| Crystal | Case | Theory | Remark | Result |
|---|---|---|---|---|
| 3C-SiC (space group F-43m) doped with 1.5×10²¹ cm⁻³ V occupying 3.12% of the C sites | periodic array of neutral dopants, at the undoped r2SCAN lattice, a competing form, site symmetry -43m | r2SCAN meta-GGA | not checked against measurements | energy relative to the preferred form with site symmetry 3m 2.63 eV; mean nearest-neighbor distance of V 2.229 Å; displacement of V from the lattice site 0.00 Å; magnetic moment per dopant 0.85 μB |
| AlN (P63mc) with Si on 6.25% of the Al sites (3.0×10²¹ cm⁻³) | periodic array of neutral dopants, at the undoped r2SCAN lattice, a competing form, site symmetry m | r2SCAN meta-GGA | not checked against measurements | energy relative to the preferred form with site symmetry 3m 0.13 eV; mean nearest-neighbor distance of Si 1.851 Å; shortest nearest-neighbor distance of Si 1.812 Å; longest nearest-neighbor distance of Si 1.942 Å; displacement of Si from the lattice site 0.21 Å; magnetic moment per dopant 0.98 μB |